When a Bi-on-As substitution in luzonite Ga₀.₇₅Al₀.₂₅As (alloy with ordered site occupancies, growth conditions best suited to forming the defect, μ_Bi − μ_Bi(elemental) = 0 eV, μ_As − μ_As(elemental) = -0.85 eV) is calculated with r2SCAN with HSE06 band edges (remark: not checked against measurements), the charge-state 0 formation energy (E_F at the VB maximum) is 0.58 eV and the formation energy (E_F = E_g/2) is 0.58 eV.